Q: What does r2SCAN+D3(BJ) give for Ba4SnPbO8 [Cmmm, No. 65] (remark: doubtful: the cell and its end members may not have kept one structure)?
A: The formation energy referenced to the I4/mmm phases of Ba2PbO4 and Ba2SnO4 is 0.881 meV atom⁻¹.